DFT results

Task: estimate the DFT-HSE06 result for trigonal InAl2N2P [P3m1, trigonal] (remark: doubtful: it includes the strain energy of another functional's geometry).
Answer: formation enthalpy -0.5 eV per atom

Q: What does DFT-HSE06 give for In3PAs2 [I-4m2]?
A: The formation enthalpy is -0.4 eV per atom.